Calculated properties

When rhombohedral Ca4CdSn2 (space group R-3m) is calculated with WC, the E_form is -0.64 eV/atom.

When trigonal PdPt2NiGe2 (space group P3m1) is calculated with MACE-MPA-0 (machine-learned potential), the E_form is -0.36 eV/atom.

We ran r2SCAN on trigonal Au6CuPdIn2 (space group P3m1) (1 + 1 superlattice) and found that its E_form is -0.07 eV/atom.

We ran LDA on orthorhombic BaSrNi2Zn2Ge4 (space group C222) (remark: doubtful: it includes the strain energy of another functional's geometry) and found that its E_form is -0.44 eV/atom.